{"compound": "ScTa₆Nb₂", "space_group": "Immm, no. 71", "method": "r²SCAN-L", "remark": "doubtful: it includes the strain energy of another functional's geometry", "alloy formation enthalpy from the I4/mmm parent compounds ScNb₈ and ScTa₈ [meV/atom]": 5.325}
{"compound": "ScTa5Nb3", "space_group": "Imm2", "method": "r²SCAN+D3(BJ)+SOC", "remark": "doubtful: it includes the strain energy of another functional's geometry", "alloy formation enthalpy from the I4/mmm parent compounds ScNb₈ and ScTa₈ [meV/atom]": -5.417}